Calculated properties

| compound | case | functional | post-reaction bond distance R(B-Si) of the newly formed bond [Å] |
|---|---|---|---|
| Cl-covered Si(001)-2×1 | reaction BH3(g) + Cl* → BH2* + HCl(g) (exchange with a surface group; the two bonds swap partners) at a surface Si atom, 2.36 nm² cell | r²SCAN+rVV10 | 2.00 |